{"compound": "cadmium diiodide (CdI2)", "system": "free-standing 2D crystal", "method": "DFT (LDA)", "ionization energy [eV]": 6.56}
{"compound": "Mg2Zn3S4Se", "space_group": "Imm2", "system": "(010) surface, 7.8 Å film", "method": "HISS", "ionization energy [eV]": 7.03}
{"compound": "ordered Mg0.8Zn0.2Se(1 0 0) surface", "space_group": "I-4m2", "system": "film thickness 8.3 Å", "method": "DFT-r2SCAN", "ionization energy [eV]": 6.38}
{"compound": "GeMgSr(1 0 0) surface", "space_group": "Pnma", "system": "film thickness 7.8 Å", "method": "DFT-r2SCAN", "ionization energy [eV]": 3.40}
{"compound": "Ba3CrN3(0001) surface", "space_group": "P6_3/m", "system": "film thickness 5.4 Å", "method": "WC", "ionization energy [eV]": 0.98}
{"compound": "HfIn2O5", "system": "(001)-oriented film, film thickness ~11 Å, plane indexed on the ordered lattice, Ga replacing the outermost In atoms", "method": "TASK", "ionization energy [eV]": 7.03}
{"compound": "ordered ReSe0.5Te1.5", "space_group": "P-1", "system": "free-standing 2D crystal, 2-layer-thick film", "method": "r2SCAN+rVV10", "ionization energy [eV]": 4.92}
{"compound": "arsenopyrite-type AsFeTe(0 1 0) surface", "system": "film thickness 6.0 Å", "method": "HSEsol", "ionization energy [eV]": 5.74}
{"compound": "AuCs2CuSe2(0 1 0) surface", "space_group": "C2/m", "system": "film thickness 5.4 Å", "method": "DFT-HSE06", "ionization energy [eV]": 2.87}
{"compound": "FeLiO6Sn2(0 0 1) surface", "space_group": "C2/c", "system": "film thickness 5.5 Å", "method": "r2SCAN+rVV10", "remark": "not the ground state", "ionization energy [eV]": 6.68}
{"compound": "BrF2KPb(1 0 0) surface", "space_group": "Cmcm", "system": "film thickness 11.9 Å", "method": "DFT-r2SCAN", "ionization energy [eV]": 6.52}
{"compound": "KTlI2", "space_group": "R-3m", "system": "(11-20) surface, 4.9 Å film", "method": "DFT-PBEsol", "ionization energy [eV]": 5.42}
{"compound": "AlAuS2(0 1 0) surface", "space_group": "P2/c", "system": "film thickness 7.1 Å", "method": "mTASK", "ionization energy [eV]": 5.30}
{"compound": "HfS2", "space_group": "Fd-3m", "system": "(001) surface, 12.8 Å film", "method": "DFT-r2SCAN", "ionization energy [eV]": 6.09}
{"compound": "CaPb2Te3(0 1 0) surface", "space_group": "Immm", "system": "film thickness 9.6 Å", "method": "DFT-r2SCAN", "ionization energy [eV]": 4.68}
{"compound": "Rb2AgNbS4", "system": "(010) film, about 14 Å thick", "method": "DFT-HSE06", "ionization energy [eV]": 5.42}
{"compound": "PbSSeSn(0 1 0) surface", "space_group": "Cm", "system": "film thickness 4.2 Å", "method": "DFT-HSE06", "ionization energy [eV]": 5.60}
{"compound": "ordered WS1.5Te0.5", "system": "Se replacing S (site 2 of 3) in a sheet, x_Se = 16.7%", "method": "r2SCAN+rVV10", "remark": "doubtful", "ionization energy [eV]": 6.03}
{"compound": "BeCl3Tl(1 1 0) surface", "space_group": "C2/m", "system": "film thickness 6.8 Å", "method": "r2SCAN+rVV10", "ionization energy [eV]": 7.15}
{"compound": "OsSbTa(1 1 0) surface", "space_group": "F-43m", "system": "film thickness 10.9 Å", "method": "HSEsol", "ionization energy [eV]": 4.39}
{"compound": "ordered PbS0.75Se0.25(1 0 0) surface", "space_group": "P2_1/m", "system": "film thickness 7.9 Å", "method": "DFT (LDA)", "ionization energy [eV]": 4.84}
{"compound": "MgO4Sn3", "system": "free-standing 2D crystal", "method": "HISS", "ionization energy [eV]": 5.86}
{"compound": "Ga2SSe2(0 1 0) surface", "space_group": "Cm", "system": "film thickness 7.5 Å", "method": "optPBE-vdW", "ionization energy [eV]": 6.15}
{"compound": "CdCl2OPb(0 1 0) surface", "space_group": "P2_1/c", "system": "film thickness 12.1 Å", "method": "DFT (LDA)", "ionization energy [eV]": 7.30}
{"compound": "Cd2MgSe3(0 1 0) surface", "space_group": "Imm2", "system": "film thickness 19.2 Å", "method": "DFT-r2SCAN", "ionization energy [eV]": 6.28}
{"compound": "Se10Sn4Ti", "space_group": "C2/m", "system": "free-standing 2D crystal, 2-layer-thick film", "method": "DFT (LDA)", "ionization energy [eV]": 5.82}
{"compound": "Sb6Se2Te7", "space_group": "Cm", "system": "free-standing 2D crystal, number of layers: 1", "method": "r2SCAN+D3(BJ)", "remark": "doubtful", "ionization energy [eV]": 5.07}
{"compound": "LaCuO3", "space_group": "Pbcm", "system": "(110) surface, 7.6 Å film", "method": "DFT-HSE06", "ionization energy [eV]": 5.22}
{"compound": "Be2HgS6Zn3(1 0 0) surface", "space_group": "C2", "system": "film thickness 11.1 Å", "method": "DFT-PBEsol", "ionization energy [eV]": 6.03}
{"compound": "NiPS", "space_group": "P21/c", "system": "(010) surface, 10.9 Å film", "method": "HISS", "ionization energy [eV]": 6.08}
{"compound": "Na2PtS2", "space_group": "Cmc21", "system": "(100) surface, 3.6 Å film", "method": "HISS", "ionization energy [eV]": 4.79}
{"compound": "LiSnS2", "space_group": "R-3m", "system": "(10-10) surface, 8.7 Å film", "method": "DFT-HSE06", "ionization energy [eV]": 5.40}